DFT results

formula; symmetry; case; theory; remark; ΔE vs. Cm order [meV/atom]
NaLi3O4; P-1; P-1 order with 56% unlike pairs; HSE06; doubtful: it includes the strain energy of another functional's geometry; -34.99
Sn2S3Se; P-1; -; rev-vdW-DF2; doubtful: it relaxed to a cell whose proportions differ from the given one's by over 8%; -1.952
LuPd₃Au; No. 2; -; vdW-DF-cx; doubtful: it includes the strain energy of another functional's geometry; 10.75
Sc2AlNbO7; C2/m; C2/m order with 100% unlike pairs; AM05; doubtful: it includes the strain energy of another functional's geometry; 7.854
MgCu2In2S5; P1; P1 order; CAM-B3LYP; doubtful: it includes the strain energy of another functional's geometry; 22.76
Ni₂Pd₂Au₃In₂; No. 2; P-1 order with 57% unlike pairs; vdW-DF; doubtful: it includes the strain energy of another functional's geometry; -4.895
ordered InAs₀.₅P₀.₅; No. 8; -; GFN1-xTB (tight binding); -; 4.344
CaZn₃O₄; No. 1; P1 order with 42% unlike pairs; PBEsol; doubtful: a label or description may not fit the structure that was computed; 0.000
Cd2Zn2Hg2S3Se3; P1; P1 order with 56% unlike pairs; MACE-MPA-0 (machine-learned potential); -; 0.541
Ge2Bi2Te5; P1; P1 order with 61% unlike pairs; PBEsol; -; -2.285
Cd₄Se₂STe; No. 1; P1 order with 60% unlike pairs; PET-OMat-S (machine-learned potential); -; -2.938
AuZnInSe₃; No. 8; P1 order with 57% unlike pairs; PBEsol; -; -6.408
Pt₁₀NiPd; No. 10; -; CHGNet 0.3.0 (machine-learned potential); doubtful: it relaxed to a cell whose proportions differ from the given one's by over 8%; 42.83
Hf2NbVN4; P-1; P-1 order with 60% unlike pairs; PBEsol+SOC; doubtful: it includes the strain energy of another functional's geometry; -1.197
Cu₂HgSnSSe₃; No. 39; -; HSE06; doubtful: it includes the strain energy of another functional's geometry; 39.87
LiCdInTe₂Se; No. 1; P1 order with 56% unlike pairs; r2SCAN; -; 12.38